Task: estimate the DD-RSH-CAM result for a V_Cl center in Tm4O7BCl (P21/c) (remark: further charges may be stable; 4f levels left out).
Answer: transition level ε(+1/0) measured from the VBM 5.87 eV, transition level ε(+1/0) measured down from the CBM 2.21 eV, transition level ε(0/-1) measured from the VBM 6.65 eV and transition level ε(0/-1) measured down from the CBM 1.43 eV

Q: What does hybrid DFT (HSE06) give for a F_S center in β-gallium monosulfide?
A: The transition level ε(+1/0) measured from the VBM is 1.30 eV, the transition level ε(+1/0) measured down from the CBM is 1.03 eV, the transition level ε(0/-1) measured from the VBM is 1.44 eV and the transition level ε(0/-1) measured down from the CBM is 0.89 eV.

Q: What does r2SCAN+rVV10 with HSE06 band edges give for a H_i center in Cd3HgSe4 (Pmn21)?
A: The transition level ε(+1/0) measured from the VBM is 1.13 eV and the transition level ε(+1/0) measured down from the CBM is 0.01 eV.

Task: estimate the r2SCAN with HSE06 band edges result for a V_B center in Sr3BO3P (P63/mmc) (remark: further charges may be stable).
Answer: transition level ε(+1/-1) measured from the VBM 0.24 eV, transition level ε(+1/-1) measured down from the CBM 2.67 eV, transition level ε(-1/-2) measured from the VBM 1.13 eV, transition level ε(-1/-2) measured down from the CBM 1.78 eV, transition level ε(-2/-3) measured from the VBM 1.62 eV and transition level ε(-2/-3) measured down from the CBM 1.29 eV

Task: estimate the DFT (r2SCAN) result for Ge_C–S_C in diamond (carbon).
Answer: transition level ε(+2/+1) measured from the VBM 1.74 eV, transition level ε(+1/0) measured from the VBM 2.91 eV and transition level ε(0/-1) measured from the VBM 4.32 eV

Task: estimate the r2SCAN with HSE06 band edges result for a F_S center in ZnMg2S3 (Cc) (crystallographic site 4a located at 0.38, 0.24, 0.62).
Answer: transition level ε(+1/0) measured from the VBM 3.27 eV, transition level ε(+1/0) measured down from the CBM 0.83 eV, transition level ε(0/-1) measured from the VBM 3.28 eV and transition level ε(0/-1) measured down from the CBM 0.82 eV

Task: estimate the DD-RSH-CAM result for a V_O center in ilmenite-type magnesium metagermanate.
Answer: transition level ε(+2/+1) measured from the VBM 4.59 eV, transition level ε(+2/+1) measured down from the CBM 3.09 eV, transition level ε(+1/0) measured from the VBM 4.68 eV, transition level ε(+1/0) measured down from the CBM 3.00 eV, transition level ε(0/-1) measured from the VBM 7.04 eV and transition level ε(0/-1) measured down from the CBM 0.64 eV

Q: What does r2SCAN with HSE06 band edges give for an As_Se center in cobalt phosphoselenide (CoPSe) (Pbca)?
A: The transition level ε(0/-1) measured from the VBM is 0.01 eV and the transition level ε(0/-1) measured down from the CBM is 1.45 eV.

Q: What does r2SCAN+rVV10 with HSE06 band edges give for Sn vacancy in Cu2HgSnTe4 (I-42m) (remark: further charges may be stable)?
A: The transition level ε(+2/0) measured from the VBM is 0.16 eV and the transition level ε(+2/0) measured down from the CBM is 0.23 eV.

Task: estimate the r2SCAN+rVV10 with HSE06 band edges result for a Se_Mo center in 2H-molybdenum(IV) selenide (remark: further charges may be stable; The perfect crystal gains by a distortion that a defect or a carrier set off in another calculation, so it is probably unstable at 0 K, and these numbers are for the undistorted form).
Answer: transition level ε(0/-1) measured from the VBM 0.74 eV, transition level ε(0/-1) measured down from the CBM 0.73 eV, transition level ε(-1/-2) measured from the VBM 1.36 eV and transition level ε(-1/-2) measured down from the CBM 0.11 eV

Task: estimate the hybrid DFT (HSE06) result for Cl on S's site in tetragonal SiS2 (I-42d).
Answer: transition level ε(+1/0) measured from the VBM 2.66 eV, transition level ε(+1/0) measured down from the CBM 1.54 eV, transition level ε(0/-1) measured from the VBM 3.02 eV and transition level ε(0/-1) measured down from the CBM 1.18 eV

Task: estimate the hybrid DFT (HSE06) result for I on Se's site in In3AsSe3 (Cm) (site 2a at 0.18 0 0.09).
Answer: transition level ε(+1/0) measured from the VBM 0.89 eV and transition level ε(+1/0) measured down from the CBM 0.01 eV

Task: estimate the r2SCAN+rVV10 with HSE06 band edges result for In on Cu's site in CuIn3P2Te2 (P-4m2) (remark: further charges may be stable).
Answer: transition level ε(+2/+1) measured from the VBM 0.77 eV, transition level ε(+2/+1) measured down from the CBM 0.03 eV, transition level ε(+1/0) measured from the VBM 0.80 eV and transition level ε(+1/0) measured down from the CBM 0.01 eV

Task: estimate the hybrid DFT (HSE06) result for Li_Zn–Mg_Zn in wurtzite zinc monoxide.
Answer: transition level ε(0/-1) measured from the VBM 0.14 eV and transition level ε(0/-1) measured down from the CBM 2.39 eV

Q: What does hybrid DFT (HSE06) give for a Mn_Cu center in CuBSeS (Cc) (remark: further charges may be stable)?
A: The transition level ε(+1/0) measured from the VBM is 1.93 eV and the transition level ε(+1/0) measured down from the CBM is 0.44 eV.

Q: What does hybrid DFT (HSE06) give for interstitial Al in K3Al2As3 (P21/m)?
A: The transition level ε(+3/+2) measured from the VBM is 0.27 eV, the transition level ε(+3/+2) measured down from the CBM is 1.81 eV, the transition level ε(+2/+1) measured from the VBM is 0.49 eV, the transition level ε(+2/+1) measured down from the CBM is 1.60 eV, the transition level ε(+1/0) measured from the VBM is 1.35 eV and the transition level ε(+1/0) measured down from the CBM is 0.74 eV.